Relaxed structures from a DFT study of a neutral Te atom on Si's site in H-covered Si(111)

They can include metastable forms and reference structures, such as a clean host or a free molecule. Learned potentials proposed many of the starting structures, and made any amorphous part.

A slab (H18Si107Te), relaxed in r2SCAN+rVV10 with the first 27 atoms held:
126
Lattice="11.5311 0 0 -5.7655 9.9862 0 0 0 32.5" pbc="T T F"
H 0 2.219 6
H 3.844 2.219 6
H 7.687 2.219 6
H -1.922 5.548 6
H 1.922 5.548 6
H 5.766 5.548 6
H -3.844 8.877 6
H 0 8.877 6
H 3.844 8.877 6
Si 0 2.219 7.49
Si 3.844 2.219 7.49
Si 7.687 2.219 7.49
Si -1.922 5.548 7.49
Si 1.922 5.548 7.49
Si 5.766 5.548 7.49
Si -3.844 8.877 7.49
Si 0 8.877 7.49
Si 3.844 8.877 7.49
Si 1.922 1.11 8.275
Si 5.766 1.11 8.275
Si 9.609 1.11 8.275
Si 0 4.438 8.275
Si 3.844 4.438 8.275
Si 7.687 4.438 8.275
Si -1.922 7.767 8.275
Si 1.922 7.767 8.275
Si 5.766 7.767 8.275
Si 1.925 1.108 10.624
Si 5.77 1.108 10.623
Si 9.611 1.108 10.622
Si 0.003 4.437 10.625
Si 3.846 4.437 10.625
Si 7.69 4.435 10.623
Si -1.919 7.765 10.626
Si 1.925 7.765 10.625
Si 5.768 7.765 10.624
Si 3.849 0 11.407
Si -1.918 3.326 11.408
Si 1.926 3.327 11.411
Si 5.77 3.326 11.408
Si -3.841 6.652 11.407
Si 0.004 6.655 11.411
Si 3.847 6.655 11.411
Si -5.763 9.985 11.405
Si 1.927 9.984 11.408
Si 3.857 -0.001 13.759
Si -1.912 3.322 13.761
Si 1.932 3.325 13.765
Si 5.775 3.323 13.761
Si -3.836 6.646 13.759
Si 0.01 6.652 13.766
Si 3.852 6.651 13.765
Si -5.758 9.982 13.756
Si 1.933 9.981 13.761
Si 0.012 2.212 14.543
Si 3.856 2.216 14.547
Si 7.699 2.213 14.543
Si -1.911 5.54 14.543
Si 1.933 5.541 14.549
Si 5.775 5.539 14.547
Si -3.831 8.87 14.521
Si 0.013 8.871 14.543
Si 3.856 8.87 14.543
Si 0.02 2.204 16.897
Si 3.864 2.211 16.903
Si 7.708 2.207 16.898
Si -1.904 5.533 16.895
Si 1.94 5.537 16.906
Si 5.783 5.535 16.903
Si -3.82 8.863 16.865
Si 0.022 8.869 16.895
Si 3.867 8.867 16.897
Si 1.947 1.084 17.654
Si 5.79 1.1 17.68
Si 9.631 1.097 17.678
Si 0.02 4.421 17.676
Si 3.862 4.428 17.696
Si 7.708 4.422 17.68
Si -1.903 7.756 17.653
Si 1.947 7.758 17.676
Si 5.8 7.758 17.654
Si 1.959 1.059 20.002
Si 5.801 1.094 20.033
Si 9.646 1.088 20.032
Si 0.025 4.402 20.032
Si 7.719 4.415 20.034
Si -1.898 7.754 20.004
Si 1.966 7.763 20.032
Si 5.828 7.76 20.002
Si 3.877 4.419 20.058
Si 0.033 6.638 20.748
Si -1.891 3.301 20.819
Si 1.954 3.269 20.767
Si 5.804 3.306 20.82
Si -3.797 6.632 20.807
Si 3.911 6.659 20.766
Si -5.724 9.962 20.809
Si -1.877 9.958 20.807
Si 1.961 9.974 20.819
Si 1.926 2.935 23.08
Si -0.188 6.766 23.064
Si 4.186 6.851 23.079
Si -1.892 3.289 23.171
Si 5.791 3.314 23.171
Si -3.777 6.64 23.159
Si -5.699 9.948 23.159
Si -1.873 9.938 23.159
Si 1.971 9.98 23.17
Te 2.039 5.48 23.734
Si 7.712 2.205 23.948
Si -0.016 2.139 23.971
Si 3.921 2.14 23.953
Si -1.9 5.494 23.952
Si 5.872 5.521 23.953
Si -3.785 8.843 23.953
Si 0.057 8.885 23.952
Si 3.905 8.93 23.971
H 3.861 2.157 25.448
H 7.721 2.199 25.444
H 2.147 5.417 25.414
H -1.833 5.551 25.446
H 5.827 5.564 25.448
H 0.042 8.797 25.446
H 0.069 2.147 25.464
H -3.775 8.837 25.451
H 3.94 8.853 25.464

A slab (H18Si107Te), relaxed in r2SCAN+rVV10 with the first 27 atoms held:
126
Lattice="11.5311 0 0 -5.7655 9.9862 0 0 0 32.5" pbc="T T F"
H 0 2.219 6
H 3.844 2.219 6
H 7.687 2.219 6
H -1.922 5.548 6
H 1.922 5.548 6
H 5.766 5.548 6
H -3.844 8.877 6
H 0 8.877 6
H 3.844 8.877 6
Si 0 2.219 7.49
Si 3.844 2.219 7.49
Si 7.687 2.219 7.49
Si -1.922 5.548 7.49
Si 1.922 5.548 7.49
Si 5.766 5.548 7.49
Si -3.844 8.877 7.49
Si 0 8.877 7.49
Si 3.844 8.877 7.49
Si 1.922 1.11 8.275
Si 5.766 1.11 8.275
Si 9.609 1.11 8.275
Si 0 4.438 8.275
Si 3.844 4.438 8.275
Si 7.687 4.438 8.275
Si -1.922 7.767 8.275
Si 1.922 7.767 8.275
Si 5.766 7.767 8.275
Si 1.925 1.108 10.624
Si 5.769 1.108 10.624
Si 9.612 1.108 10.624
Si 0.003 4.436 10.625
Si 3.847 4.436 10.624
Si 7.69 4.436 10.624
Si -1.918 7.766 10.624
Si 1.925 7.765 10.624
Si 5.768 7.766 10.624
Si -1.917 3.326 11.409
Si 1.926 3.326 11.409
Si 5.77 3.326 11.408
Si -3.84 6.655 11.404
Si 0.004 6.655 11.409
Si 3.848 6.655 11.408
Si -5.761 9.984 11.408
Si -1.917 9.984 11.408
Si 1.926 9.984 11.409
Si -1.912 3.324 13.762
Si 1.932 3.323 13.764
Si 5.776 3.323 13.761
Si -3.835 6.652 13.755
Si 0.009 6.652 13.762
Si 3.853 6.651 13.762
Si -5.755 9.981 13.762
Si -1.912 9.98 13.761
Si 1.932 9.98 13.763
Si 0.011 2.212 14.545
Si 3.856 2.212 14.545
Si 7.698 2.212 14.545
Si -1.914 5.543 14.537
Si 1.934 5.542 14.545
Si 5.779 5.541 14.538
Si -3.831 8.869 14.538
Si 0.011 8.871 14.545
Si 3.857 8.869 14.543
Si 0.019 2.206 16.899
Si 3.867 2.206 16.9
Si 7.707 2.207 16.898
Si -1.911 5.541 16.89
Si 1.943 5.538 16.899
Si 5.791 5.537 16.891
Si -3.822 8.86 16.891
Si 0.021 8.866 16.898
Si 3.867 8.863 16.895
Si 1.947 1.095 17.669
Si 5.79 1.095 17.678
Si 9.631 1.095 17.674
Si 0.016 4.429 17.664
Si 3.869 4.424 17.669
Si 7.711 4.424 17.678
Si -1.898 7.754 17.678
Si 1.946 7.755 17.674
Si 5.794 7.751 17.67
Si 1.956 1.054 20.022
Si 5.803 1.088 20.032
Si 9.639 1.084 20.026
Si -0.007 4.443 20.017
Si 3.909 4.437 20.022
Si 7.721 4.422 20.032
Si -1.891 7.747 20.032
Si 5.81 7.741 20.022
Si 1.959 7.755 20.026
Si 1.95 3.312 20.594
Si -1.893 3.294 20.807
Si 5.809 3.301 20.815
Si -3.802 6.633 20.825
Si 3.885 6.648 20.8
Si 0.045 6.65 20.807
Si -5.737 9.955 20.8
Si -1.876 9.962 20.815
Si 1.96 9.964 20.819
Si 3.955 6.668 23.14
Si 5.812 9.884 23.14
Si 5.846 3.328 23.164
Si 9.611 3.308 23.154
Si -3.779 6.62 23.179
Si 0.019 6.667 23.154
Si -1.881 9.917 23.164
Si 1.969 9.959 23.17
Te 1.937 3.32 23.292
Si 7.73 2.185 23.946
Si -1.853 5.508 23.949
Si 0.051 8.857 23.946
Si 3.889 8.851 23.938
Si -0.222 1.985 24.013
Si 4.113 2.064 24.026
Si 5.83 5.529 23.959
Si 2.014 5.857 24.013
Si -3.795 8.83 23.959
H 7.745 2.207 25.442
H -1.838 5.499 25.445
H 0.039 8.833 25.442
H 3.926 8.829 25.433
H -0.087 2.066 25.497
H 3.98 2.14 25.51
H 5.812 5.523 25.454
H 2.011 5.7 25.496
H -3.799 8.849 25.454

A slab (H18Si107Te), relaxed in r2SCAN+rVV10 with the first 27 atoms held:
126
Lattice="11.5311 0 0 -5.7655 9.9862 0 0 0 32.5" pbc="T T F"
H 0 2.219 6
H 3.844 2.219 6
H 7.687 2.219 6
H -1.922 5.548 6
H 1.922 5.548 6
H 5.766 5.548 6
H -3.844 8.877 6
H 0 8.877 6
H 3.844 8.877 6
Si 0 2.219 7.49
Si 3.844 2.219 7.49
Si 7.687 2.219 7.49
Si -1.922 5.548 7.49
Si 1.922 5.548 7.49
Si 5.766 5.548 7.49
Si -3.844 8.877 7.49
Si 0 8.877 7.49
Si 3.844 8.877 7.49
Si 1.922 1.11 8.275
Si 5.766 1.11 8.275
Si 9.609 1.11 8.275
Si 0 4.438 8.275
Si 3.844 4.438 8.275
Si 7.687 4.438 8.275
Si -1.922 7.767 8.275
Si 1.922 7.767 8.275
Si 5.766 7.767 8.275
Si 1.922 1.109 10.625
Si 5.766 1.109 10.625
Si 9.61 1.109 10.625
Si 0 4.438 10.625
Si 3.844 4.438 10.625
Si 7.688 4.438 10.623
Si -1.922 7.767 10.623
Si 1.922 7.767 10.625
Si 5.766 7.767 10.624
Si 7.688 0 11.411
Si -1.922 3.329 11.41
Si 1.923 3.328 11.41
Si 5.767 3.329 11.41
Si -3.843 6.657 11.409
Si 0 6.657 11.41
Si 3.845 6.657 11.41
Si -5.765 9.985 11.41
Si -1.921 9.985 11.41
Si 7.689 -0.001 13.766
Si -1.921 3.329 13.764
Si 1.923 3.328 13.763
Si 5.767 3.329 13.764
Si -3.842 6.657 13.762
Si 0 6.656 13.764
Si 3.846 6.656 13.764
Si -5.763 9.985 13.764
Si -1.921 9.985 13.764
Si 0.001 2.217 14.546
Si 3.847 2.217 14.546
Si 1.924 5.548 14.546
Si 7.689 2.219 14.55
Si -1.922 5.548 14.551
Si 5.769 5.548 14.551
Si -3.841 8.874 14.551
Si 0.001 8.875 14.55
Si 3.846 8.875 14.55
Si 0.008 2.221 16.897
Si 3.84 2.221 16.897
Si 7.69 2.218 16.906
Si -1.913 5.543 16.906
Si 1.924 5.54 16.897
Si 5.762 5.543 16.906
Si -3.841 8.882 16.906
Si 0.002 8.875 16.906
Si 3.846 8.875 16.906
Si 1.925 1.113 17.695
Si 5.764 1.111 17.685
Si 9.617 1.111 17.685
Si 0.007 4.434 17.695
Si 3.843 4.434 17.695
Si 7.691 4.44 17.685
Si -1.922 7.764 17.685
Si 1.925 7.76 17.685
Si 5.772 7.764 17.685
Si 5.764 1.11 20.042
Si 9.617 1.11 20.041
Si 1.925 1.222 20.043
Si 0.103 4.379 20.043
Si 3.748 4.38 20.044
Si 7.691 4.429 20.042
Si -1.912 7.768 20.042
Si 1.926 7.76 20.041
Si 5.765 7.767 20.042
Si 0.038 0.021 20.786
Si 3.813 0.022 20.787
Si -1.879 3.343 20.786
Si 5.731 3.345 20.787
Si 0.009 6.613 20.786
Si 3.845 6.614 20.786
Si -3.839 6.655 20.813
Si 1.926 9.984 20.814
Si 1.927 3.326 21.121
Si -1.913 3.358 23.136
Si 5.766 3.357 23.136
Si -0.021 6.635 23.136
Si 3.874 6.634 23.135
Si -5.73 9.972 23.135
Si -1.947 9.971 23.136
Si -3.839 6.655 23.168
Si 1.927 9.983 23.167
Si 7.693 2.226 23.916
Si -0.003 8.869 23.917
Si 3.858 8.868 23.916
Si -1.925 5.55 23.956
Si 5.779 5.549 23.956
Si -3.838 8.864 23.956
Si -0.216 2.089 24.149
Si 1.926 5.8 24.15
Si 4.072 2.087 24.151
Te 1.928 3.325 25.026
H 7.693 2.257 25.412
H -0.03 8.853 25.412
H 3.885 8.853 25.412
H -0.697 1.808 25.541
H 4.554 1.809 25.542
H -1.906 5.539 25.452
H 5.76 5.539 25.452
H 1.929 6.357 25.542
H -3.839 8.886 25.452

A slab (H18Si107Te), relaxed in r2SCAN+rVV10 with the first 27 atoms held:
126
Lattice="11.5311 0 0 -5.7655 9.9862 0 0 0 32.5" pbc="T T F"
H 0 2.219 6
H 3.844 2.219 6
H 7.687 2.219 6
H -1.922 5.548 6
H 1.922 5.548 6
H 5.766 5.548 6
H -3.844 8.877 6
H 0 8.877 6
H 3.844 8.877 6
Si 0 2.219 7.49
Si 3.844 2.219 7.49
Si 7.687 2.219 7.49
Si -1.922 5.548 7.49
Si 1.922 5.548 7.49
Si 5.766 5.548 7.49
Si -3.844 8.877 7.49
Si 0 8.877 7.49
Si 3.844 8.877 7.49
Si 1.922 1.11 8.275
Si 5.766 1.11 8.275
Si 9.609 1.11 8.275
Si 0 4.438 8.275
Si 3.844 4.438 8.275
Si 7.687 4.438 8.275
Si -1.922 7.767 8.275
Si 1.922 7.767 8.275
Si 5.766 7.767 8.275
Si 1.922 1.109 10.625
Si 5.766 1.109 10.625
Si 9.609 1.109 10.625
Si 0 4.438 10.625
Si 3.844 4.438 10.625
Si 7.688 4.438 10.623
Si -1.921 7.767 10.623
Si 1.922 7.767 10.625
Si 5.766 7.767 10.624
Si 7.688 -0.001 11.413
Si -1.922 3.329 11.41
Si 1.923 3.328 11.41
Si 5.767 3.329 11.41
Si -3.843 6.657 11.407
Si 0 6.657 11.41
Si 3.845 6.657 11.411
Si -5.765 9.985 11.411
Si -1.921 9.985 11.41
Si 7.689 -0.001 13.767
Si 1.923 3.328 13.764
Si 5.77 3.329 13.763
Si 9.608 3.329 13.764
Si -3.842 6.657 13.758
Si -0.001 6.658 13.764
Si 3.848 6.658 13.764
Si -1.92 9.982 13.763
Si 5.767 9.982 13.764
Si 0 2.217 14.543
Si 3.848 2.217 14.542
Si -1.923 5.549 14.55
Si 1.923 5.549 14.543
Si 5.771 5.549 14.549
Si -3.842 8.871 14.549
Si 7.689 2.218 14.554
Si 0.002 8.876 14.554
Si 3.845 8.876 14.555
Si -0.01 2.211 16.895
Si 3.859 2.21 16.894
Si 7.69 2.219 16.909
Si -1.931 5.553 16.906
Si 1.924 5.561 16.895
Si 5.779 5.553 16.905
Si -3.841 8.862 16.905
Si 0.001 8.875 16.909
Si 3.847 8.875 16.909
Si 1.925 1.11 17.651
Si 5.774 1.105 17.7
Si 9.607 1.105 17.701
Si 0.004 4.436 17.653
Si 3.845 4.435 17.651
Si 7.69 4.432 17.71
Si -1.916 7.768 17.71
Si 1.924 7.771 17.701
Si 5.765 7.767 17.708
Si 1.924 0.97 19.982
Si -0.116 4.505 19.985
Si 3.966 4.506 19.982
Si 5.771 1.106 20.054
Si 9.61 1.106 20.054
Si 7.69 4.439 20.069
Si -1.921 7.764 20.069
Si 1.925 7.768 20.054
Si 5.773 7.763 20.066
Si 5.778 3.313 20.872
Si 9.603 3.313 20.873
Si -3.84 6.655 20.86
Si 0.011 6.671 20.873
Si 3.842 6.67 20.867
Si -1.902 9.983 20.872
Si 1.925 9.984 20.863
Si 5.754 9.981 20.867
Te 1.925 3.327 21.114
Si 0.017 0.043 23.216
Si 3.832 0.044 23.221
Si -1.873 3.317 23.223
Si 5.721 3.317 23.222
Si 0.035 6.621 23.223
Si 3.815 6.621 23.216
Si -3.84 6.656 23.207
Si 1.925 9.985 23.217
Si 7.69 2.237 23.937
Si -0.014 8.865 23.937
Si 3.865 8.864 23.932
Si -1.917 5.545 23.953
Si 5.766 5.546 23.951
Si -3.841 8.877 23.951
Si -0.043 2.188 24.219
Si 3.894 2.19 24.222
Si 1.927 5.601 24.219
Si 1.924 3.328 24.879
H 7.69 2.248 25.431
H -1.921 5.547 25.449
H 5.768 5.548 25.446
H -3.843 8.874 25.446
H -0.024 8.86 25.431
H 3.877 8.857 25.426
H -0.702 1.8 25.511
H 4.558 1.807 25.514
H 1.934 6.366 25.511

A slab (H18Si107Te), relaxed in r2SCAN+rVV10 with the first 27 atoms held:
126
Lattice="11.5311 0 0 -5.7655 9.9862 0 0 0 32.5" pbc="T T F"
H 0 2.219 6
H 3.844 2.219 6
H 7.687 2.219 6
H -1.922 5.548 6
H 1.922 5.548 6
H 5.766 5.548 6
H -3.844 8.877 6
H 0 8.877 6
H 3.844 8.877 6
Si 0 2.219 7.49
Si 3.844 2.219 7.49
Si 7.687 2.219 7.49
Si -1.922 5.548 7.49
Si 1.922 5.548 7.49
Si 5.766 5.548 7.49
Si -3.844 8.877 7.49
Si 0 8.877 7.49
Si 3.844 8.877 7.49
Si 1.922 1.11 8.275
Si 5.766 1.11 8.275
Si 9.609 1.11 8.275
Si 0 4.438 8.275
Si 3.844 4.438 8.275
Si 7.687 4.438 8.275
Si -1.922 7.767 8.275
Si 1.922 7.767 8.275
Si 5.766 7.767 8.275
Si 1.924 1.109 10.625
Si 5.767 1.109 10.627
Si 9.611 1.108 10.625
Si 0.001 4.437 10.627
Si 3.845 4.437 10.625
Si 7.687 4.437 10.626
Si -1.921 7.767 10.625
Si 1.924 7.766 10.625
Si 5.768 7.766 10.613
Si -1.921 3.327 11.412
Si 1.925 3.327 11.413
Si 5.767 3.327 11.415
Si 0.002 6.658 11.412
Si 3.852 6.658 11.4
Si 7.684 6.659 11.403
Si -5.762 9.979 11.4
Si -1.92 9.985 11.415
Si 1.924 9.985 11.415
Si 1.922 3.328 13.768
Si 5.767 3.327 13.771
Si 9.607 3.326 13.767
Si 0 6.659 13.767
Si 3.856 6.664 13.751
Si 7.678 6.662 13.753
Si -1.921 9.985 13.77
Si 1.924 9.984 13.771
Si 5.766 9.972 13.751
Si -0.001 2.203 14.53
Si -1.931 5.552 14.53
Si 1.935 5.556 14.529
Si 3.844 2.218 14.552
Si 7.689 2.216 14.554
Si 5.768 5.546 14.553
Si -3.841 8.875 14.553
Si 0.003 8.875 14.554
Si 3.847 8.874 14.554
Si 0.003 2.166 16.874
Si 3.848 2.215 16.908
Si 7.69 2.214 16.911
Si 5.769 5.546 16.913
Si -1.957 5.567 16.874
Si 1.97 5.571 16.873
Si -3.842 8.872 16.913
Si 0.005 8.875 16.911
Si 3.848 8.873 16.911
Si 0.013 4.432 17.348
Si 1.931 1.104 17.697
Si 5.77 1.105 17.699
Si 9.612 1.103 17.7
Si 3.852 4.431 17.697
Si 7.692 4.432 17.701
Si -1.915 7.764 17.701
Si 1.928 7.767 17.699
Si 5.769 7.764 17.704
Si 3.866 4.453 20.05
Si 1.918 1.078 20.05
Si 5.764 1.108 20.051
Si 9.605 1.066 20.052
Te -0.025 4.445 20.08
Si 7.657 4.447 20.056
Si -1.946 7.784 20.056
Si 1.955 7.786 20.051
Si 5.771 7.761 20.058
Si 3.85 0.003 20.855
Si 7.68 0 20.854
Si 5.763 3.318 20.855
Si -3.839 6.652 20.855
Si 3.853 6.658 20.851
Si 5.767 9.974 20.852
Si 2.126 3.208 20.97
Si 9.366 3.165 20.994
Si 0.018 6.936 20.987
Si 5.765 3.326 23.21
Si 3.85 6.658 23.202
Si 7.686 6.655 23.207
Si -1.922 9.982 23.21
Si 1.92 9.983 23.208
Si 5.765 9.975 23.203
Si 1.931 3.319 23.291
Si 9.587 3.31 23.309
Si 0.002 6.678 23.304
Si 0.001 2.194 24
Si 3.866 2.203 24.01
Si 7.657 2.198 24.026
Si 5.767 5.544 23.971
Si -1.933 5.551 24.001
Si 1.941 5.554 23.999
Si -3.843 8.872 23.971
Si 0.001 8.905 24.023
Si 3.843 8.873 23.969
H 0.013 2.159 25.495
H 3.918 2.172 25.506
H 7.583 2.154 25.521
H 5.767 5.55 25.467
H -1.959 5.568 25.497
H 1.975 5.562 25.494
H -3.847 8.869 25.467
H 3.852 8.868 25.465
H 0 8.986 25.518

A slab (H18Si107Te), relaxed in r2SCAN+rVV10 with the first 27 atoms held:
126
Lattice="11.5311 0 0 -5.7655 9.9862 0 0 0 32.5" pbc="T T F"
H 0 2.219 6
H 3.844 2.219 6
H 7.687 2.219 6
H -1.922 5.548 6
H 1.922 5.548 6
H 5.766 5.548 6
H -3.844 8.877 6
H 0 8.877 6
H 3.844 8.877 6
Si 0 2.219 7.49
Si 3.844 2.219 7.49
Si 7.687 2.219 7.49
Si -1.922 5.548 7.49
Si 1.922 5.548 7.49
Si 5.766 5.548 7.49
Si -3.844 8.877 7.49
Si 0 8.877 7.49
Si 3.844 8.877 7.49
Si 1.922 1.11 8.275
Si 5.766 1.11 8.275
Si 9.609 1.11 8.275
Si 0 4.438 8.275
Si 3.844 4.438 8.275
Si 7.687 4.438 8.275
Si -1.922 7.767 8.275
Si 1.922 7.767 8.275
Si 5.766 7.767 8.275
Si 1.925 1.063 10.615
Si 5.772 1.106 10.628
Si 9.611 1.105 10.628
Si 7.69 4.439 10.629
Si -0.035 4.459 10.614
Si 3.885 4.459 10.615
Si -1.921 7.764 10.629
Si 1.927 7.768 10.628
Si 5.772 7.763 10.627
Si 1.928 3.325 11.137
Si 5.778 3.32 11.421
Si 9.608 3.32 11.422
Si -3.839 6.655 11.426
Si 0.007 6.663 11.422
Si 3.851 6.663 11.419
Si -1.909 9.98 11.421
Si 1.928 9.983 11.422
Si 5.765 9.977 11.419
Te 1.916 3.332 13.812
Si 5.804 3.344 13.773
Si 9.58 3.339 13.775
Si -3.831 6.65 13.782
Si -0.024 6.678 13.775
Si 3.893 6.68 13.77
Si -1.916 9.945 13.773
Si 5.771 9.932 13.77
Si 1.928 9.983 13.775
Si 7.695 2.205 14.583
Si -1.911 5.542 14.581
Si 5.785 5.547 14.581
Si -3.833 8.86 14.581
Si 0.016 8.877 14.583
Si 3.846 8.876 14.58
Si -0.234 2.054 14.691
Si 4.073 2.087 14.687
Si 1.948 5.833 14.692
Si 7.7 2.214 16.94
Si -1.911 5.542 16.939
Si 5.784 5.544 16.938
Si -3.831 8.863 16.938
Si 0.011 8.868 16.94
Si 3.857 8.87 16.938
Si -0.001 2.202 17
Si 3.866 2.207 17.001
Si 1.936 5.558 17
Si 1.936 1.089 17.736
Si 0.009 4.433 17.733
Si 3.868 4.437 17.736
Si 7.703 4.43 17.727
Si -1.906 7.758 17.727
Si 5.778 7.76 17.726
Si 5.796 1.092 17.752
Si 9.607 1.091 17.752
Si 1.937 7.779 17.752
Si 1.939 1.095 20.09
Si 5.792 1.094 20.107
Si 9.616 1.094 20.108
Si 0.015 4.43 20.087
Si 3.865 4.431 20.09
Si 7.705 4.429 20.081
Si -1.905 7.757 20.081
Si 1.939 7.769 20.108
Si 5.783 7.757 20.081
Si -1.906 3.319 20.873
Si 1.941 3.318 20.864
Si 5.788 3.319 20.874
Si -3.825 6.647 20.867
Si 0.017 6.649 20.873
Si 3.864 6.65 20.875
Si -5.749 9.973 20.875
Si -1.902 9.973 20.874
Si 1.939 9.976 20.914
Si -1.903 3.319 23.226
Si 1.941 3.318 23.218
Si 5.786 3.319 23.226
Si -3.825 6.647 23.22
Si 0.018 6.647 23.226
Si 3.864 6.647 23.227
Si -5.746 9.974 23.227
Si -1.902 9.974 23.226
Si 1.941 9.976 23.262
Si 0.021 2.209 23.983
Si 3.863 2.208 23.983
Si 7.708 2.215 24.001
Si -1.903 5.537 23.987
Si 1.942 5.535 23.983
Si 5.787 5.537 23.987
Si -3.824 8.864 23.987
Si 0.014 8.861 24.001
Si 3.869 8.862 24.001
H 0.026 2.211 25.479
H 3.859 2.21 25.479
H 7.708 2.239 25.496
H -1.908 5.54 25.482
H 1.942 5.53 25.479
H 5.792 5.539 25.483
H -0.007 8.849 25.496
H -3.822 8.859 25.483
H 3.889 8.851 25.496

A slab (H18Si107Te, net moment 1 μB), relaxed in r2SCAN+rVV10 with the first 27 atoms held:
126
Lattice="11.5311 0 0 -5.7655 9.9862 0 0 0 32.5" pbc="T T F"
H 0 2.219 6
H 3.844 2.219 6
H 7.687 2.219 6
H -1.922 5.548 6
H 1.922 5.548 6
H 5.766 5.548 6
H -3.844 8.877 6
H 0 8.877 6
H 3.844 8.877 6
Si 0 2.219 7.49
Si 3.844 2.219 7.49
Si 7.687 2.219 7.49
Si -1.922 5.548 7.49
Si 1.922 5.548 7.49
Si 5.766 5.548 7.49
Si -3.844 8.877 7.49
Si 0 8.877 7.49
Si 3.844 8.877 7.49
Si 1.922 1.11 8.275
Si 5.766 1.11 8.275
Si 9.609 1.11 8.275
Si 0 4.438 8.275
Si 3.844 4.438 8.275
Si 7.687 4.438 8.275
Si -1.922 7.767 8.275
Si 1.922 7.767 8.275
Si 5.766 7.767 8.275
Si 1.927 1.063 10.615
Si 5.775 1.104 10.628
Si 9.612 1.103 10.627
Si 7.692 4.437 10.629
Si -0.037 4.46 10.614
Si 3.886 4.457 10.615
Si -1.919 7.763 10.629
Si 1.929 7.767 10.627
Si 5.774 7.762 10.628
Si 1.925 3.327 11.131
Si 5.78 3.318 11.422
Si 9.609 3.316 11.421
Si -3.836 6.653 11.425
Si 0.011 6.664 11.421
Si 3.852 6.663 11.419
Si -1.906 9.979 11.422
Si 1.931 9.981 11.421
Si 5.765 9.976 11.419
Te 1.924 3.325 13.808
Si 5.814 3.338 13.775
Si 9.59 3.33 13.775
Si -3.82 6.643 13.781
Si -0.011 6.672 13.775
Si 3.903 6.673 13.769
Si -1.906 9.939 13.775
Si 5.782 9.926 13.769
Si 1.939 9.976 13.776
Si 7.705 2.198 14.584
Si -1.898 5.534 14.58
Si 5.796 5.541 14.583
Si -3.822 8.853 14.583
Si 0.027 8.871 14.584
Si 3.856 8.869 14.58
Si -0.214 2.048 14.682
Si 4.076 2.085 14.687
Si 1.963 5.815 14.68
Si 7.715 2.203 16.941
Si -1.895 5.532 16.936
Si 5.801 5.535 16.938
Si -3.815 8.852 16.938
Si 0.027 8.859 16.941
Si 3.872 8.86 16.937
Si 0.014 2.19 16.995
Si 3.882 2.197 17.002
Si 1.953 5.549 16.995
Si 1.951 1.076 17.732
Si 9.622 1.08 17.749
Si 0.026 4.422 17.724
Si 3.887 4.428 17.732
Si 7.72 4.419 17.724
Si -1.89 7.748 17.724
Si 5.795 7.749 17.723
Si 1.954 7.769 17.749
Si 5.813 1.082 17.752
Si 1.958 1.083 20.086
Si 5.811 1.082 20.105
Si 9.635 1.081 20.103
Si 0.035 4.417 20.08
Si 3.884 4.42 20.086
Si 7.725 4.417 20.078
Si -1.885 7.744 20.078
Si 5.802 7.745 20.078
Si 1.959 7.757 20.102
Si -1.885 3.306 20.867
Si 1.961 3.305 20.859
Si 5.807 3.307 20.869
Si -3.805 6.635 20.863
Si 0.037 6.635 20.867
Si 3.883 6.638 20.869
Si -5.73 9.961 20.869
Si -1.883 9.96 20.869
Si 1.96 9.963 20.908
Si -1.881 3.305 23.218
Si 1.962 3.304 23.212
Si 5.807 3.306 23.221
Si -3.803 6.633 23.215
Si 0.039 6.633 23.218
Si 3.885 6.634 23.221
Si -5.725 9.96 23.221
Si -1.882 9.96 23.221
Si 1.962 9.962 23.257
Si 0.042 2.195 23.977
Si 3.884 2.195 23.976
Si 7.73 2.202 23.994
Si -1.881 5.524 23.98
Si 1.963 5.522 23.977
Si 5.808 5.524 23.982
Si 0.035 8.847 23.994
Si 3.891 8.848 23.996
Si -3.803 8.85 23.981
H 0.047 2.197 25.473
H 3.881 2.197 25.472
H 7.732 2.226 25.489
H -1.884 5.525 25.476
H 1.963 5.517 25.473
H 5.813 5.526 25.477
H -3.801 8.846 25.477
H 0.015 8.833 25.49
H 3.912 8.836 25.491
